DFT results

Formula & System & Functional & Remark & Free-surface segregation energy from a substitutional site in bulk NiSi2 (negative if bound), solute on the NiSi2 fracture surface [eV] \\
\hline
S replacing Si at the coincidence-lattice interface between Si-terminated NiSi2(111) and Ta-terminated TaN(0001) in the WC structure & one solute atom per 0.88 nm², matched at 7:12 surface cells, rotated by 10.9°, TaN strained by -1% and -1% & DFT-r2SCAN & not checked against measurements; an idealized interface, with no sites tried inside the TaN; the host has moments that may be an artifact; the conductor would break within itself first & -1.59 \\